Simulation summary

ordered K0.5Na0.5TlO (No. 8), (010) facet, 7.1 Å film by HISS -> theoretical band gap 2.40 eV